Crystal	System	Method	Remark	Change in band position relative to the Fermi level in cation plane 7 on introducing the defect [eV]	Change in band position relative to the Fermi level in cation plane 8 on introducing the defect [eV]
a shorted capacitor of wurtzite Al0.67Sc0.33N (0001) between Pt(111) electrodes	8 cation planes thick, ordered alloy with zigzag chains of the rarer cation, fcc Pt strained to fit the film, abrupt single-domain model, polarized from bottom to top, with one N vacancy in the outermost layer at the bottom interface, one per 55 Å², neutral cell, planes counted from the interface that the polarization points away from	r2SCAN+rVV10	not checked against measurements	-0.03	-0.02